Ga0.75Sc0.25N:Y (4.17 cat%), layered hexagonal structure with the layers fixed flat, stress-free, Ga34Sc12Y2N48 SQS supercell, one configuration by r2SCAN meta-GGA (remark: not checked against measurements) → energy relative to the wurtzite phase 253.9 meV per formula unit
Mo [Im-3m], free-standing 1.69 nm diameter [100] nanowire, 45 atoms per repeat, 300 K, current along the wire by PBEsol on rescaled r2SCAN geometries (remark: not checked against measurements) → ballistic conductance 33.3 G₀, ballistic conductance per cross-sectional area 1.17 ×10¹⁵ S/m², ratio to the bulk's ballistic conductance per area 0.892, ratio to the bulk's conductivity (at the same constant relaxation time) 0.498